Compound  System  Theory  Remark  Total-energy difference (strained minus stress-free cell) [meV per formula unit]  Mean in-plane stress σ_∥ (tension positive) [GPa]
perovskite PbTiO3  (110) film at -2% biaxial strain, space group Pm  r2SCAN+rVV10  not checked against measurements  26.6  -2.7